When the platinum lead germanide Pt5PbGe (space group P4/mmm, tetragonal) is calculated with LDA, the density of states within about 0.2 eV of the Fermi level is 0.138 states/eV per atom, the shear modulus (Hill average) is 62.26 GPa, the Young's modulus (Hill average) is 170.2 GPa, the elastic constant C11 is 278.0 GPa, the elastic constant C12 is 203.5 GPa and the elastic constant C13 is 167.5 GPa.
We ran mBJ on MnO3Cl (space group Cmc21, orthorhombic) (at 6 GPa) and found that its theoretical band gap is 2.1 eV.
We ran PET-OMAD-S (machine-learned potential) on chalcopyrite CdGeP2 (space group I-42d) (+0.8% biaxial strain in the (110) plane) and found that its energy relative to the unstrained cell is 1.206 meV/atom and its mean in-plane stress, positive in tension is 1.066 GPa.
When Hf3MoC3N (space group Amm2, orthorhombic) is calculated with LAK (remark: doubtful: it includes the strain energy of another functional's geometry), the formation energy is -1.0 eV per atom.